Calculated properties

Si(110) surface covered with adsorbed hydrogen, reaction GaCl3(g) + H* → GaCl2* + HCl(g) (exchange with a surface group; the two bonds swap partners) at a surface Si atom, surface supercell of 1.25 nm² by transition-state theory on ωB97M-V//r2SCAN+rVV10 (remark: not checked against measurements; a higher saddle may lie on the way; other bonds change too) -> log10 of the rate constant of crossing the barrier in s⁻¹ (from the adsorbed state, 800 °C) 5.0, log10 of the rate constant of crossing the barrier in s⁻¹ (from the adsorbed state, 1000 °C) 6.3
clean Si0.5Ge0.5(001)-2×1, strained to the lattice of Si (−2.0%), reaction Si2H6(g) → Si2H5* + H* (dissociative adsorption) at the two atoms of one dimer (bare Si and bare Si), 2.36 nm² cell by transition-state theory on HSE06-D3(BJ)//r2SCAN+rVV10 (remark: r2SCAN+rVV10 missed its lab check on barriers; one random arrangement of the alloy) -> log10 of the rate constant of crossing the barrier in s⁻¹ (from the adsorbed state, 1000 °C) 11.0
low-cristobalite SiO2(101) with 4.9 single silanol groups per square nanometre, reaction O-Hf(NEtMe)3* + H2Se → O-Hf(NEtMe)2(SeH)* + HNEtMe (co-reactant's ligand exchange; following O-H* + Hf(NEtMe)4 → O-Hf(NEtMe)3* + HNEtMe; the grafted Hf is bonded to one O and one OH of the surface), surface supercell of 1.63 nm² by transition-state theory on ωB97M-V//r2SCAN+rVV10 (remark: r2SCAN+rVV10 missed its lab check on barriers; a lower path may exist) -> log10 of the rate constant of crossing the barrier in s⁻¹ (from the adsorbed state, 300 °C) 5.8, log10 of the rate constant of crossing the barrier in s⁻¹ (from the adsorbed state, 400 °C) 6.8
Ge(100)-(2×1), with one H on each dimer atom, etch step (*Ge)2(*GeH)GeH + HF(g) + H2O(g) → (*Ge)2(*GeH)GeF + H2(g) + H2O(g) (HF replacing H, with H2O as the proton's relay), 1.28 nm² cell by transition-state theory on rev-vdW-DF2//r2SCAN+rVV10 (remark: r2SCAN+rVV10 missed its lab check on barriers) -> log10 of the rate constant of crossing the barrier in s⁻¹ (from the adsorbed state, 25 °C) -7.6, log10 of the rate constant of crossing the barrier in s⁻¹ (from the adsorbed state, 250 °C) 0.9, log10 of the rate constant of crossing the barrier in s⁻¹ (from the adsorbed state, 600 °C) 5.3
Rh(111) with 6.0 Cl/nm² on the terrace, etch step *RhCl2 + *Cl → RhCl3(g) (the Rh is an adatom, and takes Cl from the terrace), cell area 0.99 nm² by transition-state theory on r2SCAN+rVV10 (remark: not checked against measurements; another form of the site takes a further ligand with no barrier; its electronic state is in doubt; r2SCAN+rVV10's magnetism here may be an artefact; the products lie above the transition state) -> log10 of the rate constant of crossing the barrier in s⁻¹ (25 °C) 8.4, log10 of the rate constant of crossing the barrier in s⁻¹ (250 °C) 10.1, log10 of the rate constant of crossing the barrier in s⁻¹ (600 °C) 11.0
4H-SiC(000-1) with single-bilayer steps and hydrogen passivation everywhere but the reaction site, reaction F* + H* → HF(g) (recombinative desorption) at an atom of a step's edge and a top atom bonded to it (Si-F and C-H), surface supercell of 2.62 nm² by transition-state theory on RPBE//r2SCAN+rVV10 (remark: r2SCAN+rVV10 missed its lab check on barriers; the products lie above the transition state; the saddle may be that of another motion) -> log10 of the rate constant of crossing the barrier in s⁻¹ (1100 °C) 1.3, log10 of the rate constant of crossing the barrier in s⁻¹ (1350 °C) 3.3, log10 of the rate constant of crossing the barrier in s⁻¹ (1600 °C) 4.8
β-Si3N4(0001) with 6.0 NH2 and 6.0 NH per nm², reaction N-SiH2Cl* + N2H4 → N-SiH2(NHNH2)* + HCl (co-reactant's ligand exchange; following N-H* + SiH2Cl2 → N-SiH2Cl* + HCl; the grafted Si is bonded to one NH of the surface), 1.50 nm² cell by transition-state theory on r2SCAN+rVV10 (remark: this method missed its lab check on barriers; the products lie above the transition state) -> log10 of the rate constant of crossing the barrier in s⁻¹ (from the adsorbed state, 300 °C) 6.7, log10 of the rate constant of crossing the barrier in s⁻¹ (from the adsorbed state, 400 °C) 7.3
amorphous HfO2 with 6.7 F per nm², ligand transfer F* + Zn(C2H5)2 → C2H5* + ZnF(C2H5), which hands C2H5 to a top Hf atom (originally bonded to 5 F and 1 O), 1.19 nm² cell by transition-state theory on ωB97M-V//r2SCAN+rVV10 (remark: r2SCAN+rVV10 missed its lab check on barriers; a higher saddle may lie on the way; one patch of a glass that a learned potential made; the barrier may be largely the molecule's release from another site; the products lie above the transition state; the surface is metastable, as it has a lower form) -> log10 of the rate constant of crossing the barrier in s⁻¹ (from the adsorbed state, 150 °C) -1.2, log10 of the rate constant of crossing the barrier in s⁻¹ (from the adsorbed state, 250 °C) 1.3, log10 of the rate constant of crossing the barrier in s⁻¹ (from the adsorbed state, 350 °C) 3.0